Formula, Symmetry, Functional, Result
Ag2AuVS4, I-42m, HSE06, theoretical smallest valence-to-conduction band separation at the same k-point 1.29 eV; theoretical E_gap with SO coupling 0.35 eV; theoretical minimum vertical band gap in the presence of SOC 1.20 eV
monoclinic UTiF₇, No. 4, HSE06, theoretical smallest valence-to-conduction band separation at the same k-point 2.37 eV
rhombohedral Th₂H₂TeS₂, No. 166, HSE06, theoretical smallest valence-to-conduction band separation at the same k-point 3.47 eV; theoretical E_gap with SO coupling 3.15 eV; theoretical minimum vertical band gap in the presence of SOC 3.15 eV
triclinic Ac₂MnIrO₈, No. 2, HSE06, theoretical smallest valence-to-conduction band separation at the same k-point 1.12 eV
hexagonal CsRbY₂Se₄, No. 187, HSE06, theoretical smallest valence-to-conduction band separation at the same k-point 3.55 eV; theoretical E_gap with SO coupling 2.60 eV; theoretical minimum vertical band gap in the presence of SOC 3.44 eV
rhombohedral TiHTeI, No. 160, r²SCAN+rVV10, theoretical smallest valence-to-conduction band separation at the same k-point 1.50 eV; theoretical E_gap with SO coupling 0.89 eV
monoclinic C₁₆H₁₄CuO₆, No. 14, HSE06, theoretical smallest valence-to-conduction band separation at the same k-point 3.53 eV
monoclinic CsPb₃Br₇, No. 12, HSE06, theoretical smallest valence-to-conduction band separation at the same k-point 3.40 eV; theoretical E_gap with SO coupling 2.81 eV; theoretical minimum vertical band gap in the presence of SOC 2.85 eV
cubic K₂Po, No. 225, HSE06, theoretical smallest valence-to-conduction band separation at the same k-point 2.40 eV; theoretical E_gap with SO coupling 1.71 eV; theoretical minimum vertical band gap in the presence of SOC 1.76 eV
trigonal Ag₂₅Bi₃O₁₈, No. 147, HSE06, theoretical smallest valence-to-conduction band separation at the same k-point 1.17 eV; theoretical E_gap with SO coupling 1.09 eV; theoretical minimum vertical band gap in the presence of SOC 1.16 eV
monoclinic C₄H₄N₂, No. 14, HSE06, theoretical smallest valence-to-conduction band separation at the same k-point 4.38 eV; theoretical E_gap with SO coupling 4.01 eV
triclinic KCu₂TcCl₈, No. 2, r²SCAN+rVV10, theoretical smallest valence-to-conduction band separation at the same k-point 0.40 eV